Relaxed structures from a DFT study of these cases:
- the reaction HfH* + F* + H2(g) → HfH2* + HF(g) at a top Hf atom (originally bonded to 6 F; already out on the surface, 6.3 Å from its lattice site) on fluorinated monoclinic HfO2(-111), with 18.3 F per nm²
- the reaction HfH2* + 2 F* → Hf vacancy + HfH2F2(g) at a top Hf atom (originally bonded to 6 F; already out on the surface, 6.3 Å from its lattice site) on fluorinated monoclinic HfO2(-111), with 18.3 F per nm²
- the reaction Hf* + 4 F* → Hf vacancy + HfF4(g) at a top Hf atom (originally bonded to 6 F; already out on the surface, 6.3 Å from its lattice site) on fluorinated monoclinic HfO2(-111), with 18.3 F per nm²
- the reaction Hf* + 4 F* + 2 H2(g) → Hf vacancy + HfH2F2(g) + 2 HF(g) at a top Hf atom (originally bonded to 6 F; already out on the surface, 6.3 Å from its lattice site) on fluorinated monoclinic HfO2(-111), with 18.3 F per nm²
- the reaction HfH* + F* + SiH4(g) → HfH2* + SiH3F(g) at a top Hf atom (originally bonded to 6 F; already out on the surface, 6.3 Å from its lattice site) on fluorinated monoclinic HfO2(-111), with 18.3 F per nm²
- the reaction Hf* + 4 F* + 2 SiH4(g) → Hf vacancy + HfH2F2(g) + 2 SiH3F(g) at a top Hf atom (originally bonded to 6 F; already out on the surface, 6.3 Å from its lattice site) on fluorinated monoclinic HfO2(-111), with 18.3 F per nm²
- a top Hf atom (originally bonded to 6 F; already out on the surface, 6.3 Å from its lattice site) carrying 1 H (the surface has 1 F fewer) on fluorinated monoclinic HfO2(-111), with 18.3 F per nm²
- a top Hf atom (originally bonded to 6 F; already out on the surface, 6.3 Å from its lattice site) carrying 2 H (the surface has 2 F fewer) on fluorinated monoclinic HfO2(-111), with 18.3 F per nm²

They can include metastable forms and reference structures, such as a clean host or a free molecule. Learned potentials proposed many of the starting structures, and made any amorphous part.

A slab (F46H2Hf36O48), relaxed in r2SCAN+rVV10 with the first 48 atoms held:
132
Lattice="11.8704 0 0 -4.9449 11.0328 0 0 0 30" pbc="T T F"
F 9.338 1.95 6.002
F 3.736 5.632 6
F -1.868 9.308 6
F 6.496 1.331 6.55
F 0.893 5.012 6.549
F 7.156 8.689 6.55
F 2.478 2.904 6.79
F 8.741 6.584 6.793
F 3.136 10.257 6.793
F -0.059 2.375 6.91
F 6.208 6.051 6.912
F 0.603 9.726 6.913
F 7.902 3.656 7.112
F 2.297 7.333 7.113
F -3.308 11.009 7.113
F 10.588 0.273 7.436
F 4.982 3.952 7.436
F -0.624 7.63 7.437
O 4.238 0.622 7.831
Hf 9.644 2.478 7.787
O -1.368 4.301 7.831
Hf 4.039 6.155 7.787
O 4.898 7.978 7.832
Hf -1.566 9.832 7.787
Hf 6.326 0.195 8.047
Hf 0.721 3.875 8.045
Hf 6.986 7.552 8.046
Hf 3.796 2.488 8.232
Hf -1.809 6.166 8.234
Hf 4.457 9.844 8.233
F 8.348 0.873 8.5
F 2.743 4.551 8.499
F -2.862 8.229 8.502
Hf 0.484 0.349 8.714
Hf 6.749 4.027 8.713
Hf 1.143 7.705 8.713
F 1.806 2.053 8.871
O 5.873 2.157 8.941
F 8.072 5.729 8.873
O 0.267 5.835 8.941
F 2.467 9.407 8.875
O 6.533 9.512 8.942
O -0.677 2.062 9.205
O 5.588 5.74 9.205
O -0.017 9.419 9.206
O 8.494 3.226 9.455
O 2.889 6.904 9.455
O -2.716 10.583 9.456
O 3.797 2.894 10.177
O -1.804 6.585 10.18
O 4.485 10.308 10.163
O 6.603 0.19 10.491
O 1.014 3.87 10.499
O 7.263 7.548 10.521
O 0.221 0.268 10.801
O 6.477 3.944 10.791
O 0.88 7.611 10.82
Hf 5.516 1.967 11.085
Hf -0.117 5.669 11.12
Hf 6.141 9.34 11.122
Hf -0.275 2.306 11.24
O -1.383 4.087 11.228
O 4.853 7.773 11.232
O 4.215 0.416 11.272
Hf 5.973 5.999 11.325
Hf 0.37 9.666 11.305
Hf 8.519 3.482 11.446
Hf 2.927 7.153 11.506
O -1.589 9.042 11.524
Hf -2.677 10.836 11.512
O 9.69 1.716 11.606
O 4.019 5.356 11.577
Hf 8.376 0.134 11.742
Hf 2.746 3.777 11.758
Hf -2.85 7.473 11.754
O 8.022 5.504 12.026
O 2.445 9.218 11.995
O 1.703 1.846 12.104
O 7.309 1.937 12.25
O -3.961 9.281 12.331
O 1.614 5.585 12.367
O 4.451 2.836 12.617
O 5.069 10.185 12.637
O -1.144 6.551 12.667
F -0.221 2.747 13.361
O 6.011 6.382 13.368
O 0.402 9.829 13.358
F 9.188 3.886 13.493
O 2.719 0.005 13.59
O 3.227 7.352 13.607
O 7.978 0.012 13.891
O 2.42 3.635 13.893
O -3.241 7.342 13.906
O 6.577 3.729 13.976
O 0.153 0.172 14.101
Hf 7.641 5.425 14.128
Hf 2.172 9.133 14.081
Hf 1.538 1.637 14.235
F 5.583 1.18 14.306
F 0.791 7.365 14.395
Hf 4.633 3.361 14.535
F -0.145 5.004 14.512
F 6.182 8.738 14.483
Hf 2.092 5.595 14.613
Hf -3.629 9.424 14.593
Hf 5.155 10.837 14.634
Hf -1.298 6.982 14.689
O 9.609 1.756 14.831
Hf 7.52 1.963 14.82
O 4.127 5.214 14.965
O -1.598 8.922 15.006
Hf 4.868 7.13 15.148
Hf -0.686 10.69 15.08
H 9.436 5.403 15.209
F 3.412 1.838 15.302
Hf -1.451 3.532 15.331
F 3.943 9.178 15.274
H 8.39 3.623 15.64
F 0.334 2.465 15.706
F 1.122 9.694 15.712
F 1.973 0.011 15.824
F 6.665 6.037 15.76
F 2.807 7.08 15.927
F 5.826 2.81 16.081
F 1.639 4.776 16.261
F 7.933 8.576 16.259
F 7.549 0.94 16.404
F 5.8 10.628 16.41
F -0.782 6.583 16.48
F 4.412 0.082 16.907
F 5.137 7.559 16.951
F -1.526 3.725 17.174
